Simulation summary

[DFT-LDA] RuRhAl2 [P4/mmm], (110) surface, 4.2 Å film: density of states N(E) averaged over approximately EF ± 0.2 eV = 1.023 states/eV per atom
[r2SCAN meta-GGA] CoCuSi₂, slab cut parallel to the (010) plane, ~12 Å thick, indexed on the ordered crystal's axes, outermost Cu replaced by Au: density of states N(E) averaged over approximately EF ± 0.2 eV = 0.482 states/eV per atom